{"formula": "ordered Ge0.4Si0.6", "sg": "Cm, No. 8", "case": "V_Ge (q = 0) center (next to 4 Ge), supercell of 30 atoms", "xc": "PBEsol", "average outward breathing displacement of the defect's nearest neighbours [Å]": -0.349, "maximum host-atom displacement [Å]": 0.402}